Crystal  Space group  Functional  Remark  Result
Ag2Ga2TeS3  C2  r²SCAN  -  principal EFG component Vzz at the Te site -29.0 ×10²¹ V/m²; asymmetry parameter of the electric field gradient at Te 0.81
Y2NbPt4Ge3  P-4m2  r²SCAN  -  imaginary part of the interband dielectric function at 3 eV 13; imaginary part of the interband dielectric function at 5 eV 10
RbSnI2Br  P21/m  HSE  -  calculated lowest direct bandgap 3.18 eV; calculated SOC-corrected band gap 3.02 eV; calculated direct band gap with SOC 3.07 eV
rhombohedral Mn2Rh4GaGe  R-3m  r²SCAN  -  reflectance (λ = 450 nm) 46 %; reflectance (λ = 550 nm) 48 %; reflectance (λ = 633 nm) 51 %; reflectance (λ = 650 nm) 51 %
tetragonal CrPd2Pt9  P4/mmm  r²SCAN  metallic, and in good metals electrons carry most of the heat  B/G 3.39; speed of sound (longitudinal) 4.29 km/s; transverse elastic wave velocity vt 1.97 km/s; Debye sound velocity vD 2.22 km/s; Debye temperature TD 268 K; theoretical minimum κL 0.75 W/m-K
monoclinic Mg2RhGeSi  C2/m  r²SCAN  -  optical absorption per unit volume of a small spherical particle in water between 400 and 700 nm 14 μm²/μm³; optical absorption per unit volume of a small spherical particle in water between 700 and 1350 nm 6.4 μm²/μm³
tetragonal ScNi5Sb  P4/mmm  r²SCAN  -  reflectance (λ = 450 nm) 57 %; reflectance (λ = 550 nm) 62 %; reflectance (λ = 633 nm) 68 %; reflectance (λ = 650 nm) 68 %
triclinic C12H11NO2S  P-1  r2SCAN+rVV10 shifted to the HSE06 gap  -  index of refraction at 589 nm along a principal axis tilted 29° from a 1.54; index of refraction at 21° to the b-axis for a wavelength of 589 nm 1.98; principal refractive index at 589 nm (axis inclined 39° to c) 2.34
tetragonal Hf4AgAu  P4/mmm  r²SCAN  -  Hf 5d projected DOS at the Fermi level (states/eV per Hf atom) 0.28; Ag 4d projected DOS at the Fermi level (states/eV per Ag atom) 0.030; Au 5d projected DOS at the Fermi level (states/eV per Au atom) 0.043
orthorhombic K2MgO2  Ibam  r²SCAN  -  CBM effective mass 0.41 m_e
BaSnP  P4/nmm  r2SCAN+rVV10  -  mean energy of the filled phosphorus 3p states measured from the Fermi level -1.85 eV
hexagonal Hf6MnTe2  P-62m  r²SCAN  -  E_form -0.4 eV/atom
cubic Cs2LiMoF6  Fm-3m  r2SCAN+U  -  ΔE to next VB (same spin) 0.00 eV
rhombohedral Na4MgU3N8  R-3m  r²SCAN  -  U–N nearest-neighbor distance 2.17 Å; Mg–N nearest-neighbor distance 2.35 Å; Na–N nearest-neighbor distance 2.54 Å
Pd3Au2In8  Cmmm  r²SCAN  -  DOS at the Fermi level (SOC included) 0.32 per eV per atom
orthorhombic Sc3RhGaAl2Sn2  Amm2  r²SCAN  -  K0 93 GPa